Ga3InN4 [Pm, no. 6], +1% [010] uniaxial strain
functional: SCAN
directionally averaged hole effective mass (harmonic mean): 0.371 m_e
E(ε) − E(0): 0.789 meV/atom
uniaxial tensile stress (negative in compression): 2.363 GPa

Hf2LaNaO6 [P4/mmm, no. 123]
functional: r2SCAN
remark: doubtful
directionally averaged hole effective mass (harmonic mean): 1.671 m_e

rock-salt AgBr [Fm-3m]
functional: PW91
directionally averaged hole effective mass (harmonic mean): 0.573 m_e
observed: hole mass 1.1 m_e

Pb3PtS8 [R-3m]
functional: PBE
remark: doubtful: the gap is so narrow that the bands may be inverted
directionally averaged hole effective mass (harmonic mean): 1.264 m_e

AlBaCl2GaO3 [P-62c, no. 190]
functional: PBEsol
directionally averaged hole effective mass (harmonic mean): 0.882 m_e

InB3N3P [Pmm2]
functional: revPBE+D3(BJ)
remark: doubtful: the gap is so narrow that the bands may be inverted
directionally averaged hole effective mass (harmonic mean): 0.558 m_e

O2Ti [P6_222, no. 180], (10-10) in-plane biaxial strain of +1%
functional: PBE
remark: doubtful
directionally averaged hole effective mass (harmonic mean): 1.721 m_e
observed: unstrained O2Ti (anatase, I41/amd): hole mass 0.8 m_e

alpha-Si3N4 [P31c], +0.5% biaxial strain in the (0001) plane
functional: GFN1-xTB (tight binding)
remark: doubtful
directionally averaged hole effective mass (harmonic mean): 2.506 m_e